Calculated properties

Formula, Space group, Theory, Remark, Result
Au6Cu2Zn, "Fmmm, #69", HSE12s, doubtful: it relaxed to a cell whose proportions differ from the given one's by over 8%, volume 16.1 Å³/atom
AgInCdSiSe4, "I-4, #82", GGA-PBEsol, -, formation energy -0.19 eV/atom